{"compound": "FeRhPdZn", "space_group": "F-43m", "method": "r²SCAN", "lattice constant a [Å]": 6.011, "mass density [g cm⁻³]": 10.11, "mean nearest-neighbor separation [Å]": 2.603, "smallest interatomic separation [Å]": 2.603}
{"compound": "Zn3Mo2O9", "space_group": "P21/m", "system": "Bi substituting for Zn (site 2 of 3), 1 in 6", "method": "SOGGA11", "remark": "doubtful: differences from other cells or methods may come from unequal k-meshes, smearings or other settings", "largest atomic spin magnetic moment [μ_B]": 0.381}
{"compound": "RbMgAuTe2", "space_group": "Cmme", "method": "B3PW91", "theoretical band gap Eg [eV]": 3.27}
{"compound": "ScZn3InO6", "space_group": "R3m", "system": "neutral Zn vacancy (VZn) (site 3 of 3), supercell size: 33 atoms", "method": "r²SCAN", "largest atomic spin magnetic moment [μ_B]": 0.223}
{"compound": "Zr2TiVS8", "space_group": "P2/m", "system": "Cl substituting for S (site 4 of 4), 1 in 16", "method": "rVV10", "density of electronic states g(E) within roughly 0.4 eV on either side of the Fermi level [states/eV per atom]": 0.289, "spin polarization around the Fermi energy [%]": 75.43, "net spin magnetisation per cell [μ_B]": 3, "largest atomic spin magnetic moment [μ_B]": 1.512}
{"compound": "ordered In0.5Al0.5S", "space_group": "Pnma", "system": "neutral antisite Al on the In sublattice (AlIn), 32-site supercell, all Δμ = 0 relative to the elemental phases", "method": "DFT-LDA", "remark": "doubtful: it includes the strain energy of another functional's geometry", "defect formation enthalpy ΔHf [eV]": 0.65}
{"compound": "Ga3AlN3P", "space_group": "Pm", "system": "Si on the N site (SiN) (site 1 of 3), substitution level 1/12", "method": "r2SCAN+D3(BJ)", "theoretical ε(lowest unoccupied) − ε(highest occupied) [eV]": 0.025}
{"compound": "Pb3Hg3SeTe2S3", "space_group": "Cm", "method": "r²SCAN", "formation enthalpy [eV atom⁻¹]": -0.28}
{"compound": "(010) BaPt2GeBi surface", "space_group": "P21/m", "system": "slab thickness = 9.3 Å", "method": "HISS+SOC", "remark": "doubtful: it includes the strain energy of another functional's geometry", "surface energy per unit area [J/m2]": 0.68}
{"compound": "(110) TiV2Ru surface", "space_group": "F-43m", "system": "slab thickness = 4.2 Å", "method": "DFT-LDA", "remark": "doubtful: it includes the strain energy of another functional's geometry", "surface energy per unit area [J/m2]": 2.84}
{"compound": "(100) CaCu9Cd2 surface", "space_group": "P4/mbm", "system": "slab thickness = 4.1 Å", "method": "r²SCAN", "work function Φ [eV]": 4.39}
{"compound": "Sr3NBi", "space_group": "P63/mmc", "method": "HSE", "remark": "doubtful: it includes the strain energy of another functional's geometry", "formation enthalpy [eV atom⁻¹]": -0.92}
{"compound": "C3Sn3Si2", "space_group": "Cm", "method": "PET-MAD-S 1.6 (machine-learned potential)", "incompressibility [GPa]": 121}
{"compound": "BTeS", "space_group": "P-1", "method": "r²SCAN", "reciprocal of the direction-averaged inverse hole effective mass [m0]": 0.454}
{"compound": "Ir2Co3", "space_group": "I4/mmm", "method": "DFT-LDA", "remark": "doubtful: it includes the strain energy of another functional's geometry", "formation enthalpy [eV atom⁻¹]": 0.07}
{"compound": "CsCl-type CoSi", "space_group": "Pm-3m", "system": "Cu substituting for Si, 1 in 16", "method": "DFT-LDA", "remark": "doubtful: it includes the strain energy of another functional's geometry", "substitutional energy [eV]": -0.07}